r²SCAN gives La2Pd3AuAl4 [P-4m2] a reflectivity at 450 nm of 53 %, a reflectivity at 550 nm of 58 %, a reflectivity at 633 nm of 65 % and a reflectivity at 650 nm of 65 %. r²SCAN predicts that SrMgPd2Ga4 [R-3m] has a reflectivity at 450 nm of 41 %, a reflectivity at 550 nm of 49 %, a reflectivity at 633 nm of 56 % and a reflectivity at 650 nm of 56 %. r²SCAN predicts that Ca2Cu2Sn3 [C2/m] has a reflectivity at 450 nm of 56 %, a reflectivity at 550 nm of 57 %, a reflectivity at 633 nm of 61 % and a reflectivity at 650 nm of 61 %. r²SCAN predicts that Sr2ZnGa [P4/mmm] has a reflectivity at 450 nm of 65 %, a reflectivity at 550 nm of 61 %, a reflectivity at 633 nm of 60 % and a reflectivity at 650 nm of 60 %.